## orthorhombic Mg3ZrPt2 (space group Pmc2_1, no. 26)
TM results
remark: doubtful: it includes the strain energy of another functional's geometry
energy of formation: -0.60 eV/atom

## monoclinic Cd3O2Cl2 (001) (space group P2_1/c, no. 14), t_film = 8.9 Å
LDA results
theoretical smallest direct gap: 1.842 eV

## Ti5Nb3CN7 (space group Cm), W substituting for Ti (site 3 of 4), 1 in 10
r²SCAN+SOC results
density of states within about 0.4 eV of the Fermi level: 0.366 states/eV per atom

## rhombohedral Ba3NiO4 (space group R-3c, no. 167), nickel-site chromium, site fraction 1/4
PBEsol results
remark: doubtful: two programs disagree under PBEsol
net spin moment of the cell: 8 μB
largest spin moment on one atom: 1.798 μB

## orthorhombic Hg3STe2 (010) (space group Cmc2_1, no. 36), t_film = 3.8 Å
HSE06 results
theoretical smallest direct gap: 1.666 eV

## orthorhombic La2PdAs (space group Cmcm, no. 63), neutral palladium antisite on the arsenic site, supercell size: 32 atoms, reference: pure elements
PET-OMat-S (machine-learned potential) results
defect formation energy: 2.09 eV

## trigonal PtSeTe (space group P-3m1, no. 164), neutral tellurium antisite on the selenium site, 24-atom host supercell
r²SCAN+D3(BJ) results
density of states within about 0.4 eV of the Fermi level: 0.330 states/eV per atom

## orthorhombic HfTl2Ga (space group Fmmm, no. 69)
HSE12s results
theoretical band gap: 0.00 eV